DFT results

When the reaction CF3C2H4SH → C3H4F3S* + H* (by S-H scission, opening one of the surface's Si-O bonds) on a-SiO2 with an OH site density of 4.1 sites/nm² (lateral cell area 1.45 nm², under 10 Pa of gas) is calculated with transition-state theory on optB88-vdW//r2SCAN+rVV10 (remark: r2SCAN+rVV10 missed its lab check on sticking probabilities; a lower path may exist; one patch of a glass that a learned potential made; the product can fall back, so it assumes a further step that takes 1 s; the slab has a lower form; with estimated vibrations), the log10 of the site-normalised net rate (s⁻¹) at 150 °C, parallel reactions not considered is -9.3, the log10 of the site-normalised net rate (s⁻¹) at 250 °C, parallel reactions not considered is -9.7, the log10 of the site-normalised net rate (s⁻¹) at 350 °C, parallel reactions not considered is -10.4 and the log10 of the site-normalised net rate (s⁻¹) at 450 °C, parallel reactions not considered is -10.9.